Calculated properties

| crystal | theory | remark | minimum energy thermochemically required for the reaction at 0 K [eV] |
|---|---|---|---|
| electron-attachment-induced CO loss from gas-phase AlCl3(CO) giving AlCl3⁻ | B2GP-PLYP-D3(BJ)//ωB97X-D3(BJ) | not checked against measurements | -0.81 |